First-principles data

Formula, Symmetry, Case, Functional, Remark, Result
a-InGaZnO4 cooled at a rate of 270 × 10¹² K/s, -, "O atom (bonded to 3 In and 1 Ga; 2.61 Å from the defect) at interstitial H (charge +1; as a hydroxyl; nearest metals Ga at 2.4 Å, Zn at 2.6 Å, Ga at 2.6 Å, In at 2.7 Å and In at 2.7 Å)", r²SCAN, such values missed their lab check; a learned potential made the glass, ¹⁷O NMR quadrupolar coupling parameter C_Q -2.47 MHz; electric field gradient asymmetry parameter 0.67
a-In-Zn-O (cation ratio In:Zn = 1:3), -, "In atom (bonded to 6 O; 3.30 Å from the defect) at an O vacancy holding two H (charge 0; as two H on metals; the missing O was bonded to 2 In and 2 Zn; nearest metals Zn at 1.9 Å, Zn at 2.3 Å, In at 2.4 Å, In at 2.6 Å and Zn at 2.7 Å)", r²SCAN, "such values missed their lab check, which had only other elements; a learned potential made the glass; includes a lasting rearrangement of the glass; the sign means little, as η is near 1", quadrupole coupling constant C_Q of ¹¹⁵In -120 MHz; electric field gradient asymmetry parameter 0.99
interstitial H in a non-crystalline In-Ga-Zn mixed oxide (In:Ga:Zn = 3:1:1 by moles of metal), -, "realization no. 7 of the 168-atom cell, electron chemical potential at the CBM, atomic reference ½H2", HSE06 (relaxed in HSE06), "a learned potential made the glass; the activation energy is too high, to judge by measurements", "E_f + E_m (lowest formation energy, long-range migration barrier), q = +1 -0.15 eV"
gas-phase dissociation 1-C6H12⁺ → CH3CH2CH2CHCHCH2 + H⁺, -, parent molecule: 1-hexene, ωB97M-V//ωB97X-D3(BJ), not checked against measurements, 0 K dissociation energy 7.86 eV
tetragonal (P42/nmc) Hf0.5Zr0.5O2 with Al on 18.8% of the cation sites and compensating vacancies on 4.69% of the O sites, -, "stress-free, one quasi-random Hf13Zr13Al6O61 cell", HSE06 on r2SCAN+rVV10 geometries, "the same calculation in r2SCAN+rVV10 missed its lab check; the tetragonal cell is distorted, and is tetragonal only on average", relative energy with respect to the ferroelectric Pca2_1 phase -69.9 meV per formula unit
rhodium deposition via RhH(PF3)4(g) + 1/4 CH3CH2OH(g) → Rh(s) + 4 PF3(g) + 1/2 CH4(g) + 1/4 H2O(g), -, -, CCSD(T) with measured sublimation enthalpies, -, enthalpy of reaction at 298 K 1.49 eV
reaction in water in which HO2⁻ oxidizes the Ge–Si bond of Ge(OSiH3)(SiH3)2-SiH3 (a molecular model of SiGe underneath its native oxide), -, "3 extra explicit H2O, [etchant] = 1 M, multistep oxidation pathway", ωB97M-V/SMD//B3LYP-D4, this method missed its lab check, "E_elec(RC) rel. to isolated reactants -34.9 kJ/mol; first-intermediate (adduct) electronic energy relative to the free reactants -58.5 kJ/mol; electronic energy of the second transition state relative to the separated reactants (Si-O forms and Ge-O breaks) -46.9 kJ/mol; electronic energy of the second intermediate relative to the separated reactants (with the bond whole) -71.3 kJ/mol; electronic energy of the third transition state relative to the separated reactants (Ge-O forms, Ge-Si breaks, O-O breaks and H transfer) -46.5 kJ/mol; E_el(product complex) − E_el(separated reactants) -505.9 kJ/mol"
β-Ga2O3, "C2/m, monoclinic", "C interstitial (C_i), charge +3, spin 1/2, about Cs symmetry, nucleus: Ga with 4 O at 1.79 to 1.97 Å, 2.4 Å from the atom with the most spin, mean of 2 alike", HSE, this charge is never the stable one; the isotropic part lacks core polarization, gallium-69 hyperfine parameter along the principal axis of weakest coupling -38.9 MHz; intermediate-magnitude principal value of the ⁶⁹Ga hyperfine tensor -49.9 MHz; largest-magnitude principal value of the ⁶⁹Ga hyperfine tensor -51.4 MHz